Computed values

Li2NpSnSe4 (space group P2/m, #10) by DFT (r2SCAN) → field gradient Vzz (Sn) 1.77 ×10²¹ V/m², field gradient's asymmetry (Sn) 0.44
Na2CePa2Se6 (space group C2/m, #12) by r²SCAN+rVV10 → field gradient Vzz (Na) 0.11 ×10²¹ V/m², field gradient's asymmetry (Na) 0.89, quadrupole coupling size (Na) 0.284 MHz, highest NQR line (Na) 0.160 MHz
C20H16Br2 (space group P-1) by r²SCAN+rVV10 → field gradient Vzz (Br) 69.9 ×10²¹ V/m², field gradient's asymmetry (Br) 0.02, quadrupole coupling size (Br) 522 MHz, highest NQR line (Br) 261 MHz
Mg2Pt4Al3 (space group Cmce, #64) by DFT (r2SCAN) → field gradient Vzz (Mg) -0.89 ×10²¹ V/m², field gradient's asymmetry (Mg) 0.93, quadrupole coupling size (Mg) 4.27 MHz, highest NQR line (Mg) 1.14 MHz
EuAu (space group Pnma, #62) by DFT (r2SCAN) → field gradient Vzz (Eu) 6.18 ×10²¹ V/m², field gradient's asymmetry (Eu) 0.80, quadrupole coupling size (Eu) 135 MHz, highest NQR line (Eu) 36.9 MHz
MgPt2Zn6 (space group C2/m, #12) by DFT (r2SCAN) → field gradient Vzz (Mg) 2.07 ×10²¹ V/m², field gradient's asymmetry (Mg) 0.03, quadrupole coupling size (Mg) 9.94 MHz, highest NQR line (Mg) 2.98 MHz
Rb2PbInCl5 (space group Cmc2_1, #36) by r²SCAN+rVV10 → field gradient Vzz (Pb) 6.76 ×10²¹ V/m², field gradient's asymmetry (Pb) 0.66, field gradient Vzz (In) -6.45 ×10²¹ V/m², field gradient's asymmetry (In) 0.32, quadrupole coupling size (In) 120 MHz, highest NQR line (In) 19.9 MHz
Cs2La2PaSe6 (space group C2/m) by r²SCAN+rVV10 → field gradient Vzz (Cs) -9.42 ×10²¹ V/m², field gradient's asymmetry (Cs) 0.14, quadrupole coupling size (Cs) 0.781 MHz, highest NQR line (Cs) 0.167 MHz, field gradient Vzz (La) 5.65 ×10²¹ V/m², field gradient's asymmetry (La) 0.05